Computed values

Within r²SCAN, TiNiCu₄Al₂ [Pmmm, no. 47] (+2% biaxial strain in (010), no Poisson relaxation) is found to have an electronic density of states near the Fermi level (within about 0.2 eV) of 0.568 states/eV per atom.
Within HSE06+D3, COSe [R3m, no. 160] is found to have an electron effective mass m* of 1.40 m_e.
Within EAM (force field), Co₄Al₃Ni [Immm, no. 71] is found to have a mean atomic volume of 12.6 Å^3/atom.
CaMg₆La [P6̄m2, no. 187] was studied in BEEF-vdW, where its formation enthalpy equals -0.06 eV atom⁻¹.
In₅AsSb₄ [I4̄, no. 82] was studied in GGA-PBEsol, where its arithmetic mean of the Voigt and Reuss shear moduli equals 21.09 GPa, its Hill-averaged Young's modulus equals 54.71 GPa, its second-order elastic constant C11 equals 68.57 GPa, its second-order elastic constant C12 equals 30.49 GPa, its second-order elastic constant C13 equals 35.59 GPa and its second-order elastic constant C33 equals 63.92 GPa.
Within ωB97X, FeGa₃ [P4₂/mnm, no. 136] is found to have a computed lowest direct bandgap of 5.484 eV.
In experiments on CdSnP2 (chalcopyrite, I-42d), the band gap is 1.17 eV. Within HSE, CdSnP2 [P-4m2] is found to have a computed band gap Eg of 0.76 eV.
Within HSE, CaTl₂CdF₆ [P4/mmm, no. 123] (under 3 GPa pressure) is found to have a mean atomic volume of 17.1 Å^3/atom.
C₆H₅ClN₂ [P1̄, no. 2] was studied in HSE06+D3, where its computed lowest direct bandgap equals 3.555 eV.
Within GGA-PBEsol, Pb3Sn2Se5 [I4/mmm] is found to have a computed band gap Eg of 0.00 eV.
Within GGA-PBEsol, ZrIr₂Co [P4/mmm, no. 123] (-2.4% isotropic strain within the (100) plane) (remark: doubtful: the average over energy may be far from the value at the Fermi level itself, and can even change the other way) is found to have an electronic density of states near the Fermi level (within about 0.2 eV) of 0.864 states/eV per atom.
In₂S₂Te [Immm, no. 71] was studied in WC, where its electronic density of states near the Fermi level (within about 0.2 eV) equals 0.384 states/eV per atom.
Within LDA, L12 PdCu₃ is found to have an electronic density of states near the Fermi level (within about 0.2 eV) of 0.394 states/eV per atom and a ⟨vF⟩ of 6.787 10⁵ m/s.
Within GGA-PBEsol, Hf₄MoSi₃ [I4/mcm, no. 140] (+0.8% isotropic strain within the (110) plane) is found to have a mean atomic volume of 17.2 Å^3/atom.
HfTa₂Si₂ [P4/mbm, no. 127] was studied in GGA-PBEsol, where its formation enthalpy equals -0.71 eV atom⁻¹.
Within r²SCAN, Cu₁₂Si₅ [R32, no. 155] is found to have an electronic density of states near the Fermi level (within about 0.4 eV) of 0.271 states/eV per atom.